{"compound": "ordered Sn0.2Si0.3Ge0.5", "space_group": "R3m", "system": "applied [010]–[001] shear of +6.75%", "method": "SevenNet-l3i5 (machine-learned potential)", "E_strain [meV per atom]": 9.100, "stress in shear [GPa]": 1.740}
{"compound": "MgCdZn2O4", "space_group": "P3m1", "system": "ε_biax = +0.75% in the (0001) plane", "method": "MACE-MPA-0 (machine-learned potential)", "E_strain [meV per atom]": 0.717, "⟨σ_∥⟩ (tension positive) [GPa]": 1.127}
{"compound": "Li16TaNbP8O", "space_group": "R3", "system": "+1% biaxial strain in the (0001) plane", "method": "PET-OMat-S (machine-learned potential)", "E_strain [meV per atom]": 0.798, "⟨σ_∥⟩ (tension positive) [GPa]": 0.783}
{"compound": "Ba4BiSb", "space_group": "I4mm", "system": "-0.8% biaxial strain in the (001) plane", "method": "PET-MAD-S 1.6 (machine-learned potential)", "E_strain [meV per atom]": 0.856, "⟨σ_∥⟩ (tension positive) [GPa]": -0.397}
{"compound": "SrCu2O2", "space_group": "I41/amd", "system": "ε_biax = -0.8% in the (001) plane", "method": "DFT-PBE", "E_strain [meV per atom]": 0.642, "⟨σ_∥⟩ (tension positive) [GPa]": -0.694}
{"compound": "In3P2As", "space_group": "P3m1", "system": "+2% biaxial strain in (0001), no Poisson relaxation", "method": "GFN1-xTB (tight binding)", "E_strain [meV per atom]": 9.113, "⟨σ_∥⟩ (tension positive) [GPa]": 2.575}
{"compound": "ZrNCl", "system": "sheet, -1.5% uniaxial strain in its plane, at right angles to a shortest lattice vector", "method": "DFT (LDA)", "E_strain [meV per atom]": 1.747, "uniaxial stress (tension positive) [N/m]": -2.042}
{"compound": "Ta2O5", "space_group": "Pbam", "system": "+2.4% biaxial strain in (010), no Poisson relaxation", "method": "DFT-PBE", "E_strain [meV per atom]": 3.159, "⟨σ_∥⟩ (tension positive) [GPa]": 1.054}
{"compound": "ordered Mg0.5Zn0.5O", "space_group": "P3m1", "system": "-3% uniaxial deformation along [0001], cell otherwise fixed", "method": "PBE+D3(BJ)", "E_strain [meV per atom]": 6.222, "stress along the uniaxial loading direction (positive for tension) [GPa]": -4.908}
{"compound": "ordered Hf0.5Ti0.5S2", "space_group": "Cmmm", "system": "ε_biax = +4.5% in the (001) plane", "method": "DFT-PBE", "E_strain [meV per atom]": 33.45, "⟨σ_∥⟩ (tension positive) [GPa]": 5.320}
{"compound": "Ag5In4Sn", "space_group": "Cm", "system": "ε_biax = -1% in the (010) plane", "method": "DFT-PBEsol", "remark": "doubtful", "E_strain [meV per atom]": 0.777}
{"compound": "MgZn2O3", "space_group": "P3m1", "system": "+1.5% biaxial strain in (0001), no Poisson relaxation", "method": "DFT-PBE", "E_strain [meV per atom]": 4.755, "⟨σ_∥⟩ (tension positive) [GPa]": 4.200}